Within rev-vdW-DF2, Hf(OEt)4 adsorbed on bare W(110) (coverage 0.67 per nm², intact) is found to have a min. d(Hf–W), adsorbate Hf to surface W of 2.79 Å.

Within r²SCAN, an O atom (bonded to 1 In and 2 Ga; 2.93 Å from the defect) at an O vacancy holding one H (charge +1; as H on metal; the missing O was bonded to 2 In and 1 Ga; nearest metals Ga at 1.8 Å, In at 2.3 Å, In at 2.4 Å, Ga at 3.3 Å and In at 3.4 Å) in InGaZnO4 (amorphous, low density, 5.24 g/cm³) (remark: such values missed their lab check; a learned potential made the glass) is found to have a ¹⁷O quadrupole coupling C_Q (eQV_zz/h) of 4.55 MHz and a quadrupolar asymmetry parameter ηQ of 0.88.